Simulation summary

[r²SCAN] a-InGaZnO4, Ga atom (neighbours O at 1.78, 1.81 and 1.90 Å; nearest metal Zn at 2.77 Å; 1.73 Å from the defect) with the most spin in its sphere at an O vacancy (charge +1; the missing O was bonded to 2 Ga and 1 Zn; nearest metals Ga at 1.7 Å, Ga at 1.8 Å, Zn at 2.0 Å, In at 3.7 Å and Zn at 3.8 Å) (remark: not checked against measurements; a learned potential made the glass; this method's Ga and In couplings were 30 to 70% too small in two measured radicals; the isotropic part lacks core polarization; this form is never the stable one in HSE06): isotropic component of the ⁶⁹Ga hyperfine coupling tensor = 1085 MHz, gallium-69 principal hyperfine value of least magnitude = 1032 MHz, ⁶⁹Ga hyperfine principal value (intermediate in magnitude) = 1034 MHz, gallium-69 principal hyperfine parameter A of largest magnitude = 1189 MHz
[r²SCAN] amorphous Ga-Zn oxide (Ga:Zn = 5:1), Ga atom (neighbours O at 1.85, 1.85, 1.86 and 1.87 Å; nearest metal Ga at 2.75 Å; 4.58 Å from the defect) at an O vacancy (charge +1; the missing O was bonded to 3 Ga; nearest metals Ga at 1.7 Å, Ga at 1.7 Å, Ga at 1.9 Å, Ga at 3.2 Å and Zn at 3.3 Å) (remark: not checked against measurements; a learned potential made the glass; this method's Ga and In couplings were 30 to 70% too small in two measured radicals; the isotropic part lacks core polarization; this form is never the stable one in HSE06): isotropic component of the ⁶⁹Ga hyperfine coupling tensor = 87.2 MHz, gallium-69 principal hyperfine value of least magnitude = 84.7 MHz, ⁶⁹Ga hyperfine principal value (intermediate in magnitude) = 84.9 MHz, gallium-69 principal hyperfine parameter A of largest magnitude = 92.0 MHz
[r²SCAN] amorphous Ga2O3, Ga atom (neighbours O at 1.85, 1.85, 1.88 and 1.89 Å; nearest metal Ga at 2.97 Å; 5.01 Å from the defect) at an O vacancy holding one H (charge 0; as H on metal; the missing O was bonded to 3 Ga; nearest metals Ga at 1.7 Å, Ga at 1.9 Å, Ga at 2.5 Å, Ga at 3.3 Å and Ga at 3.3 Å) (remark: not checked against measurements; a learned potential made the glass; this method's Ga and In couplings were 30 to 70% too small in two measured radicals; the isotropic part lacks core polarization; this form is never the stable one in HSE06): isotropic component of the ⁶⁹Ga hyperfine coupling tensor = 122 MHz, gallium-69 principal hyperfine value of least magnitude = 118 MHz, ⁶⁹Ga hyperfine principal value (intermediate in magnitude) = 119 MHz, gallium-69 principal hyperfine parameter A of largest magnitude = 129 MHz
[LAK on r2SCAN geometries] amorphous oxide of In and Ga in the atomic ratio 1:5, Ga atom (neighbours O at 1.89, 1.91, 1.93, 1.93 and 2.01 Å; nearest metal Ga at 2.87 Å; 3.29 Å from the defect) at an O vacancy holding one H (charge 0; as H on metal; the missing O was bonded to 3 Ga; nearest metals Ga at 1.8 Å, Ga at 1.9 Å, Ga at 2.2 Å, Ga at 3.3 Å and In at 3.9 Å) (remark: not checked against measurements; a learned potential made the glass; the structure isn't a minimum in HSE06; the isotropic part lacks core polarization; this form is never the stable one in HSE06): isotropic component of the ⁶⁹Ga hyperfine coupling tensor = 130 MHz, gallium-69 principal hyperfine value of least magnitude = 125 MHz, ⁶⁹Ga hyperfine principal value (intermediate in magnitude) = 126 MHz, gallium-69 principal hyperfine parameter A of largest magnitude = 140 MHz
[LAK on r2SCAN geometries] amorphous oxide of Ga and Zn in the atomic ratio 1:1, Ga atom (neighbours O at 1.79, 1.86, 1.89 and 1.90 Å; nearest metal Ga at 2.96 Å; 5.03 Å from the defect) at an O vacancy (charge +1; the missing O was bonded to 1 Ga and 2 Zn; nearest metals Zn at 1.6 Å, Zn at 2.0 Å, Ga at 2.8 Å, Ga at 3.2 Å and Ga at 3.4 Å) (remark: not checked against measurements; a learned potential made the glass; the isotropic part lacks core polarization; this form is never the stable one in HSE06): isotropic component of the ⁶⁹Ga hyperfine coupling tensor = 43.1 MHz, gallium-69 principal hyperfine value of least magnitude = 41.4 MHz, ⁶⁹Ga hyperfine principal value (intermediate in magnitude) = 41.5 MHz, gallium-69 principal hyperfine parameter A of largest magnitude = 46.4 MHz
[LAK on r2SCAN geometries] non-crystalline In–Ga–Zn oxide with [In]:[Ga]:[Zn] = 1:3:2, Ga atom (neighbours O at 1.81, 1.84, 1.85 and 1.90 Å; nearest metal Ga at 2.81 Å; 4.28 Å from the defect) at interstitial H (charge 0; as H on metal; nearest metals Zn at 1.7 Å, Ga at 2.8 Å, Ga at 2.8 Å, Zn at 3.0 Å and Zn at 3.1 Å) (remark: a learned potential made the glass; the structure isn't a minimum in HSE06; the isotropic part lacks core polarization; this form is never the stable one in HSE06): isotropic component of the ⁶⁹Ga hyperfine coupling tensor = 30.8 MHz, gallium-69 principal hyperfine value of least magnitude = 27.6 MHz, ⁶⁹Ga hyperfine principal value (intermediate in magnitude) = 28.1 MHz, gallium-69 principal hyperfine parameter A of largest magnitude = 36.6 MHz
[r²SCAN] amorphous oxide of Ga and Zn in the atomic ratio 2:1, Ga atom (neighbours O at 1.78, 1.83, 1.88 and 1.90 Å; nearest metal Ga at 2.97 Å; 4.34 Å from the defect) at an O vacancy (charge +1; the missing O was bonded to 3 Ga; nearest metals Ga at 1.8 Å, Ga at 1.8 Å, Ga at 2.6 Å, Ga at 3.5 Å and Ga at 3.5 Å) (remark: not checked against measurements; a learned potential made the glass; this method's Ga and In couplings were 30 to 70% too small in two measured radicals; the isotropic part lacks core polarization; this form is never the stable one in HSE06): isotropic component of the ⁶⁹Ga hyperfine coupling tensor = 56.8 MHz, gallium-69 principal hyperfine value of least magnitude = 54.1 MHz, ⁶⁹Ga hyperfine principal value (intermediate in magnitude) = 54.4 MHz, gallium-69 principal hyperfine parameter A of largest magnitude = 61.9 MHz
[LAK on r2SCAN geometries] amorphous In-Ga-Zn oxide (In:Ga:Zn = 1:4:1), Ga atom (neighbours O at 1.82, 1.83 and 1.93 Å; nearest metal Ga at 2.89 Å; 1.74 Å from the defect) with the most spin in its sphere at an O vacancy (charge +1; the missing O was bonded to 3 Ga; nearest metals Ga at 1.7 Å, Ga at 1.9 Å, Ga at 2.6 Å, Zn at 3.4 Å and Ga at 3.4 Å) (remark: not checked against measurements; a learned potential made the glass; the isotropic part lacks core polarization; this form is never the stable one in HSE06): isotropic component of the ⁶⁹Ga hyperfine coupling tensor = 1381 MHz, gallium-69 principal hyperfine value of least magnitude = 1313 MHz, ⁶⁹Ga hyperfine principal value (intermediate in magnitude) = 1317 MHz, gallium-69 principal hyperfine parameter A of largest magnitude = 1513 MHz